Task: estimate the rev-vdW-DF2//r²SCAN+rVV10 result for the reaction O-SiH2(NEt2)* + H2O + H2O → O-SiH2(OH)* + HNEt2 + H2O (co-reactant's ligand exchange; following O-H* + SiH2(NEt2)2 → O-SiH2(NEt2)* + HNEt2; the grafted Si is bonded to one O of the surface) on hydroxylated α-cristobalite SiO2(101) with 4.9 single silanols per nm² (1.63 nm² slab cell) (remark: r2SCAN+rVV10 missed its lab check on barriers; a higher saddle may lie on the way).
Answer: forward reaction barrier from the adsorbed state 1.01 eV, relative energy of the transition state (zero = separated reactants) -0.07 eV and Ea,rev (from an intermediate) 0.92 eV

Q: What does ωB97M-V//r²SCAN+rVV10 give for the etch step H2O2(g) → H2O (near the surface, with no covalent bond to it) + O (on the site's own Si and its neighbour Si), with the surface's Si-Si (the named bond) parted (the first reaction of H2O2 near the Si-Si dimer bond of (*Si)2(*SiH)Si(OH)) on dimer-reconstructed Si(100)-(2×1) surface with each dimer atom capped by one H (lateral cell area of 1.18 nm²) (remark: r2SCAN+rVV10 missed its lab check on barriers; another bond may react more easily)?
A: The intrinsic barrier from the adsorbed state is 1.19 eV, the apparent activation barrier relative to the separated reactants is 0.77 eV and the reverse activation barrier, Ea,rev is 6.67 eV.